First-principles data

Experiment gives unstrained GaN (zinc blende, F-43m) an electronic permittivity of 5.35 (single crystal, 300 K). Experiment gives unstrained GaN (zincblende, F-43m) a refractive index of 2.5 (at 413 nm).
Task: estimate the PBEsol+D3(BJ) result for zinc-blende gallium(III) nitride (No. 216) (biaxial ε∥ = +1.2%, (110) plane).
Answer: lowest optical phonon at the zone centre (negative if imaginary) 529.8 cm⁻¹, mean electronic relative permittivity 6.019 and long-wavelength refractive index (mean over directions) 2.453

Task: estimate the DFT (r2SCAN) result for WC-type molybdenum mononitride (No. 187).
Answer: lowest optical phonon at the zone centre (negative if imaginary) 497.4 cm⁻¹

Task: estimate the r²SCAN+D3(BJ) result for HfPt2S2Se4 (No. 156).
Answer: volume 21.9 Å³/atom

Q: What does DFT-PBEsol give for Be6S5O (No. 157) (biaxial ε∥ = +0.8%, (0001) plane)?
A: The lowest optical phonon at the zone centre (negative if imaginary) is 171.0 cm⁻¹, the mean electronic relative permittivity is 5.323, the long-wavelength refractive index (mean over directions) is 2.307 and the birefringence (extraordinary less ordinary index) is 0.023.